Compound; Symmetry; Case; Method; Result
Cu₂HgSnSeS₃; Cm; temperature: 300, mass of: Hg, mass: 112.4; Boltzmann equation in r2SCAN, with Hg's mass set to 112.4; "mean width of the phonons, as a share of their frequency, at 300 K by the Boltzmann equation in r2SCAN, with one element's mass changed 3.94 %; share of the lattice thermal conductivity that is tunnelling between modes at 300 K by the Boltzmann equation in r2SCAN, with one element's mass changed 4.08 %; share of the heat-carrying phonons' scattering that is by four-phonon collisions at 300 K by the Boltzmann equation in r2SCAN, with one element's mass changed 28.5 %; free path beyond which half of the heat is carried at 300 K by the Boltzmann equation in r2SCAN, with one element's mass changed 99.6 nm"
Sc₂Os₅B₄; Pbam; gap: HSE06; Meep, on r2SCAN; "mask's difference in best focus between two pitches 5.4 nm; contrast of the mask's dense lines 94.0 %"
chalcopyrite MgSnP₂; -; -; HSE; "complexity factor of the holes in HSE06 1.1; hole mass in HSE06, in the lightest direction 0.52 mₑ; hole mass in HSE06, in the heaviest direction 0.67 mₑ; least vertical distance from the holes' band to the next, near its edge, in HSE06 0.05 eV; assured complexity factor of the holes in HSE06 1.1; assured density-of-states mass of the holes in HSE06 0.66 mₑ"
Ba4CaZr5O15; P4/mmm; -; G0W0@r2SCAN; "complexity factor of the electrons by G0W0 1.3; assured complexity factor of the electrons by G0W0 1.3; assured density-of-states mass of the electrons by G0W0 0.80 mₑ"
InGaAsP; R3m; -; r2SCAN+rVV10; bulk modulus 72 GPa
CaNb4O8; Cm; -; r²SCAN; net magnetic moment 0.00 μB/atom
Hg2ZnS3; Cmc21; gap: HSE06, wavelength: 589, thickness: 500; r2SCAN with independent particles and HSE06's gap; "spread of the onset of absorption between polarisations 0.13 eV; absorption coefficient at 589 nm 6.59 per μm; limiting solar efficiency of a film 500 nm thick 31.7 %; electronic permittivity by independent particles 6.80"
PtSbTe; P2₁3; -; the Boltzmann equation for a metal (on r2SCAN's electron-phonon coupling, with PBEsol's spin-orbit correction); "mean free path of electrons at 300 K in r2SCAN, with any correction for spin-orbit coupling 6.1 nm; phonon-limited resistivity at 300 K in r2SCAN, with any correction for spin-orbit coupling 37.44 μΩ cm; resistivity at 300 K of a square wire 8 nm wide in r2SCAN, with any correction for spin-orbit coupling 68.5 μΩ cm; Drude lifetime of the electrons at 300 K in r2SCAN, with any correction for spin-orbit coupling 8.9 fs; ratio of the highest to the lowest resistivity by direction 1.00; phonon-limited resistivity at 300 K along the best direction 37.44 μΩ cm"
Mn₄Fe₂Ga₃; C2/m; (001) surface plane; r²SCAN; work function 3.86 eV
Mg2CdZnS4; I-42m; temperature: 300; HSE; "lattice thermal conductivity in its best direction at 300 K by the Boltzmann equation in HSE06 11.53 W/(m K); mean lattice thermal conductivity with one isotope of each element at 300 K by the Boltzmann equation in HSE06 10.89 W/(m K); share of the heat-carrying phonons' scattering that is by four-phonon collisions at 300 K by the Boltzmann equation in HSE06 9.8 %; free path beyond which half of the heat is carried at 300 K by the Boltzmann equation in HSE06 143.0 nm; lattice thermal conductivity along a at 300 K by the Boltzmann equation in HSE06 11.53 W/(m K); lattice thermal conductivity along b at 300 K by the Boltzmann equation in HSE06 11.53 W/(m K)"
Ca₂Ge₃O₈; C2/m; temperature: 300; Boltzmann equation in r2SCAN; "mean lattice thermal conductivity in r2SCAN at 300 K 7.51 W/(m K); lattice thermal conductivity in its worst direction at 300 K by the Boltzmann equation in r2SCAN 6.06 W/(m K); ratio of the best direction's lattice thermal conductivity to the worst's at 300 K by the Boltzmann equation in r2SCAN 1.65; mean width of the phonons, as a share of their frequency, at 300 K by the Boltzmann equation in r2SCAN 2.52 %; share of the lattice thermal conductivity that is tunnelling between modes at 300 K by the Boltzmann equation in r2SCAN 6.46 %"
La₅P₄Te; Immm; -; r2SCAN+rVV10; "spin polarisation of the current, negative for the minority spin 0.00 %; root-mean-square Fermi velocity 6.11 10⁵ m/s; lowest plasma frequency of any direction 2.32 eV; resistivity times mean free path 40.4 10⁻¹⁶ Ω m²; resistivity times mean free path, along the best axis 32.7 10⁻¹⁶ Ω m²; resistivity times mean free path, along the worst axis 56.4 10⁻¹⁶ Ω m²"
Na2Y2B2TeO10; P21/c; -; HSE; theoretical band gap 5.06 eV
La₂SeCl₂; R3̄m; -; r2SCAN with the coupling to phonons; Sommerfeld coefficient γ in r2SCAN, with any correction for spin-orbit coupling 7.68 mJ/(mol K²)
HfTi₅C₄; Cm; -; r²SCAN; "width of the hyperbolic range of photon energy 0.00 eV; chroma C* 3; lightness L* 72; redness a* 2; yellowness b* 3; least plasma energy over polarisations 2.70 eV"
lithium niobite; P6₃/mmc; -; vdW-DF3-opt2; theoretical band gap 1.66 eV